First-principles data

At the rSCAN level, AgAuPdSn (space group Pmn2_1, orthorhombic) (remark: doubtful: it includes the strain energy of another functional's geometry) shows an energy of formation of -0.18 eV/atom. According to r²SCAN, the Sr4PdPb (100) surface (space group Pmn2_1, orthorhombic) (5.3 Å film) has a work function of 2.24 eV. At the r2SCAN+rVV10 level, the neutral V_Zr defect in cubic BaZrO3 (space group Pm-3m, cubic) (40-atom cell) (remark: doubtful: the moment doesn't fit the electron count, so bands are partly filled on this k-mesh) shows a net spin moment of the cell of 3.328 μB and a largest spin moment on one atom of 0.442 μB. According to rev-vdW-DF2, a two-dimensional structure of B2CSe (space group R3m, rhombohedral) (2 layers) (remark: doubtful) has an electron affinity of 3.62 eV.